Within r2SCAN meta-GGA, trigonal Al3 As2 P1 (P3m1, no. 156) is found to have a hole eff. mass (directional harmonic avg.) of 0.304 m0.
hexagonal Ac1 H1 Na1 Sb1 (P6̄m2, no. 187) was studied in rVV10, where its hole eff. mass (directional harmonic avg.) equals 0.718 m0.
Within DFT (PBEsol), cubic Mn1 Rh1 Si1 Ti1 (F4̄3m, no. 216) is found to have a hole eff. mass (directional harmonic avg.) of 0.324 m0, a shear modulus (VRH average) of 122.9 GPa, a VRH-averaged elastic modulus E of 315.4 GPa, a second-order elastic constant C11 of 429.3 GPa and a second-order elastic constant C12 of 148.9 GPa.
Within WC, rhombohedral Lu1 Na1 Po1 Te1 (R3m, no. 160) (1 + 1 superlattice) is found to have a hole eff. mass (directional harmonic avg.) of 0.233 m0.
rhombohedral Bi1 Br6 K1 Na2 (R3, no. 146) was studied in r2SCAN meta-GGA, where its hole eff. mass (directional harmonic avg.) equals 3.085 m0.
Within r2SCAN+D3(BJ), Cs3PS3 (R3m) is found to have a hole eff. mass (directional harmonic avg.) of 2.388 m0.
Within r2SCAN meta-GGA, HfGeN2O (I4mm) is found to have a hole eff. mass (directional harmonic avg.) of 0.628 m0.
rhombohedral Be2 Cd1 Se5 Zn2 (R3m, no. 160) was studied in optB88-vdW, where its hole eff. mass (directional harmonic avg.) equals 0.433 m0.